First-principles data

r²SCAN predicts that the recoil ejection of Cl from the surface of clean TiN(100) surface after addition of 2.8 Cl/nm² (kick along the outward normal to the Cl atom, which has 1 Cl-Ti bond to the surface and is outermost, 0.71 nm² cell at 0 K) has a Cl–Ti bond length to the surface before the recoil of 2.31 Å, an atoms-in-molecules (AIM) charge on the kicked Cl before the impulse of -0.66 e and a pre-recoil average Bader net charge of the titanium atoms bonded to it of 1.90 e.